Computed values

| Formula | Space group | Case | Functional | Total magnetization of the cell [μB] | Maximum local spin moment [μB] |
|---|---|---|---|---|---|
| caesium tetrachloropalladate(II) | P4/mmm | neutral Vac_Pd center, 28-atom cell | r2SCAN meta-GGA | 2 | 0.211 |